[DFT-r2SCAN] cubic BN, B-on-N antisite, charge state +4: Bader charge of B (one atom 0.7 Å from the defect's centre) = 1.25 e, Bader charge of B (mean over 3 atoms 1.7 Å from the defect's centre) = 2.10 e, Bader charge of N (mean over 3 atoms 2.0 Å from the defect's centre) = -2.29 e, Bader charge of B (mean over 4 atoms 2.5 Å from the defect's centre) = 2.20 e, Bader charge of N (mean over 2 atoms 2.6 Å from the defect's centre) = -2.19 e, Bader charge of N (mean over 3 atoms 3.1 Å from the defect's centre) = -2.20 e
[DFT-r2SCAN] 4H-SiC, B-Ge pair (B_Si–Ge_Si), 4H polytype, charge -1, on the Si site with 4 C at 1.89 to 1.90 Å, atom: B with 4 C at 1.74 to 1.79 Å, part of the defect: Bader charge of B (ground state) = 1.74 e
[r2SCAN on r2SCAN+rVV10 geometries] hydroxylated α-Al2O3(0001) (15.3 bridging OH/nm²), B atom (bonded to 3 O of the surface) of the adsorbed product of the step O-H* + (O)2BCl* → (O)3B* + HCl (earlier: BCl3 binds at O-H and loses Cl as HCl, then the grafted group loses Cl as HCl to another O-H), coverage 0.73 × 10¹⁴ cm⁻² (remark: the product may have lower forms): Bader charge of B (ground state) = 2.35 e, Bader charge of B (with the core hole, counting its charge) = 2.04 e, adsorbate's gain of Bader electrons with the core hole (which overstates the charge transfer) = 1.31
[DFT-r2SCAN] amorphous Al2O3 between Mo(110) electrodes with 6.2 more O per nm², added B atom (bonded to 1 O at 1.37 Å and 4 Mo at 2.17 to 2.58 Å; 1.2 Å outside the electrode's outer plane) at interstitial B (1.2 Å outside the electrode's outer plane) in a stack (remark: one small model of the interface; the stack has a lower, rebuilt form; includes a wider rearrangement of the stack; atoms move off their sites): Bader charge of B (ground state) = 0.36 e
[r2SCAN on r2SCAN+rVV10 geometries] AlN(0001), with three F for every four top Al atoms, B atom (bonded to 3 Cl, and to F of the surface) of intact adsorbed BCl3, coverage 1.00 per nm² (remark: the slab has an unscreened polarization field; a bond of the surface opens): Bader charge of B (ground state) = 2.14 e, Bader charge of B (with the core hole, counting its charge) = 0.95 e, adsorbate's gain of Bader electrons with the core hole (which overstates the charge transfer) = 0.35